Computed values

[PBEsol] hexagonal VPdS2 (P-6m2): elastic Debye temperature = 425.5 K
[PBEsol] monoclinic TlSbBr6 (C2/m): elastic Debye temperature = 84.81 K
[PBEsol] orthorhombic TiNiSi (Pnma): elastic Debye temperature = 619.5 K
[PBEsol] RbBa2TaO5 (Immm): elastic Debye temperature = 299.3 K
[PET-OMat-S (machine-learned potential)] orthorhombic GeSi4C (Imm2): elastic Debye temperature = 577.8 K
[PBEsol] arsenopyrite FeAsS, at 1.5 GPa: elastic Debye temperature = 617.5 K
[HSE06] Cd2GeO4 (I-42m): elastic Debye temperature = 260.8 K
[GAM] tetragonal Ba2ZnO2ClBr (I4mm): elastic Debye temperature = 228.0 K
[PBEsol] orthorhombic HgSn3Te3Se (Amm2): elastic Debye temperature = 166.3 K
[HSE06] rhombohedral Zr2GaN (R-3m): elastic Debye temperature = 472.7 K
[PET-OMAD-S (machine-learned potential)] hexagonal ZrPdSn (P6_3mc): elastic Debye temperature = 285.3 K
[PBEsol] trigonal Ca2MgS3 (P-3m1): elastic Debye temperature = 478.5 K